compound  symmetry  theory  spin-wave stiffness constant D [meV Å²]  exchange constant A [pJ/m]
K3NaHg2F9  P-3m1  r²SCAN  396  0.63
Ba2YIrO6  Fm-3m  r²SCAN  399  2.2